Calculated properties

rev-vdW-DF2 predicts that dissociation of adsorbed ZrBr₂ into ZrBr* and Br* on Al-terminated ZrAl₃(110) (D0₂₃ structure) (remark: the saddle has no imaginary mode on a rigid slab) has a length of the breaking Zr-Br bond in the transition state of 3.77 Å, a net charge on the adsorbate at the saddle point (Bader partitioning) of -0.24 e and a ΔZPE‡ (forward) of 0.00 eV.